Task: estimate the GGA-PBEsol result for the (10-10) face of GdPdSb (P63mc, no. 186) (11.8 Å slab).
Answer: mean distance to the nearest neighbour 2.765 Å, distance between the film's outermost nuclei 10.60 Å and shortest distance between two atoms 2.635 Å

Task: estimate the GGA-PBEsol result for a (0001) surface slab of RhPd (thickness ≈ 9 Å, indexed as {0001} in the underlying hexagonal cell, Li substituted for the outermost Pd).
Answer: mean distance to the nearest neighbour 2.566 Å, height between the outermost atoms 6.217 Å and distance from a replaced site to the nearest atom of the rest of the film 2.566 Å

Q: What does r²SCAN give for the (1 1 0) face of Rh2CoAl (Fm-3m, no. 225) (8.3 Å slab)?
A: The mean distance to the nearest neighbour is 2.517 Å, the distance between the film's outermost nuclei is 6.332 Å and the shortest distance between two atoms is 2.479 Å.

Q: What does HSE give for the (11-20) face of CsZnInCl6 (P312, no. 149) (6.5 Å slab)?
A: The mean distance to the nearest neighbour is 2.432 Å, the distance between the film's outermost nuclei is 6.868 Å and the shortest distance between two atoms is 2.174 Å.

Task: estimate the HSE result for the (100) surface of GaO (Immm) (9.8 Å film).
Answer: mean distance to the nearest neighbour 1.910 Å, distance between the film's outermost nuclei 8.274 Å and shortest distance between two atoms 1.880 Å

Q: What does r²SCAN give for the (11-20) face of SrAgCu (P-6m2, no. 187) (8.9 Å slab)?
A: The mean distance to the nearest neighbour is 2.795 Å, the distance between the film's outermost nuclei is 6.809 Å and the shortest distance between two atoms is 2.575 Å.

Q: What does r²SCAN give for the (0 1 0) face of Sr3In4Ge2 (C2/m, no. 12) (6.9 Å slab)?
A: The mean distance to the nearest neighbour is 2.903 Å, the distance between the film's outermost nuclei is 4.925 Å and the shortest distance between two atoms is 2.713 Å.

Task: estimate the HSE result for the (11-20) face of CsMnBiCl6 (P312, no. 149) (3.4 Å slab).
Answer: mean distance to the nearest neighbour 2.547 Å, distance between the film's outermost nuclei 3.346 Å and shortest distance between two atoms 2.288 Å

Q: What does r²SCAN give for the (11-20) face of RuPt (P-6m2, no. 187) (4.1 Å slab)?
A: The mean distance to the nearest neighbour is 2.492 Å, the distance between the film's outermost nuclei is 2.688 Å and the shortest distance between two atoms is 2.352 Å.

Q: What does r²SCAN give for the (1 0 0) face of Ta2NbW5 (I4/mmm, no. 139) (4.5 Å slab)?
A: The mean distance to the nearest neighbour is 2.638 Å, the distance between the film's outermost nuclei is 2.539 Å and the shortest distance between two atoms is 2.566 Å.

Q: What does GGA-PBEsol give for the (1 0 0) face of HfFeGe (I4/mmm, no. 139) (7.5 Å slab)?
A: The mean distance to the nearest neighbour is 2.518 Å, the distance between the film's outermost nuclei is 6.134 Å and the shortest distance between two atoms is 2.428 Å.

Task: estimate the GGA-PBEsol result for the (100) surface of SmCu2Sn2 (P4/nmm) (4.4 Å film).
Answer: mean distance to the nearest neighbour 2.656 Å, distance between the film's outermost nuclei 3.012 Å and shortest distance between two atoms 2.572 Å

Q: What does rVV10 give for a 2D slab of PtTeSe4 (P-1, no. 2) (2-layer)?
A: The mean distance to the nearest neighbour is 2.626 Å, the height between the outermost atoms is 9.081 Å and the mean spacing of the layers is 5.871 Å.

Q: What does r²SCAN give for the (11-20) face of Cd2Hg2SSe3 (P3m1, no. 156) (8.6 Å slab)?
A: The mean distance to the nearest neighbour is 2.567 Å, the distance between the film's outermost nuclei is 6.973 Å and the shortest distance between two atoms is 2.471 Å.

Q: What does GGA-PBEsol give for the (1 0 0) face of BaMn2PAs (I4mm, no. 107) (5.7 Å slab)?
A: The mean distance to the nearest neighbour is 2.449 Å, the distance between the film's outermost nuclei is 4.075 Å and the shortest distance between two atoms is 2.216 Å.

Q: What does r²SCAN give for the (101) surface of V5Pt4Ni (P4/mmm) (10.5 Å film)?
A: The mean distance to the nearest neighbour is 2.532 Å, the distance between the film's outermost nuclei is 9.776 Å and the shortest distance between two atoms is 2.336 Å.

Q: What does r²SCAN give for the (0 0 1) face of V3WCr (C2/m, no. 12) (17.5 Å slab)?
A: The mean distance to the nearest neighbour is 2.507 Å, the distance between the film's outermost nuclei is 16.63 Å and the shortest distance between two atoms is 2.355 Å.

Q: What does r²SCAN give for the (0 1 0) face of sodium nickel oxide (P21/c, no. 14) (9.0 Å slab)?
A: The mean distance to the nearest neighbour is 1.976 Å, the distance between the film's outermost nuclei is 7.858 Å and the shortest distance between two atoms is 1.867 Å.

Task: estimate the GGA-PBEsol result for the (110) surface of MoFe4 (I4/m) (4.5 Å film).
Answer: mean distance to the nearest neighbour 2.403 Å, distance between the film's outermost nuclei 3.535 Å and shortest distance between two atoms 2.385 Å

Q: What does r²SCAN give for the (11-20) face of TiNbMo (P3m1, no. 156) (11.2 Å slab)?
A: The mean distance to the nearest neighbour is 2.656 Å, the distance between the film's outermost nuclei is 8.901 Å and the shortest distance between two atoms is 2.599 Å.

Task: estimate the GGA-PBEsol result for the (10-11) face of VCo6Ge6 (P6/mmm, no. 191) (3.7 Å slab).
Answer: mean distance to the nearest neighbour 2.296 Å, distance between the film's outermost nuclei 4.275 Å and shortest distance between two atoms 2.217 Å

Task: estimate the GGA-PBEsol result for the (0 0 1) face of B20 manganese monosilicide (6.7 Å slab).
Answer: mean distance to the nearest neighbour 2.325 Å, distance between the film's outermost nuclei 5.264 Å and shortest distance between two atoms 2.305 Å

Task: estimate the r²SCAN result for the (1 0 0) face of MnRu3 (Pmmn, no. 59) (8.3 Å slab) (remark: doubtful).
Answer: mean distance to the nearest neighbour 2.594 Å, distance between the film's outermost nuclei 6.702 Å and shortest distance between two atoms 2.576 Å

Task: estimate the r²SCAN result for the (11-20) face of Zr4Sn2CN (P-3m1, no. 164) (8.3 Å slab).
Answer: mean distance to the nearest neighbour 2.405 Å, distance between the film's outermost nuclei 6.753 Å and shortest distance between two atoms 2.119 Å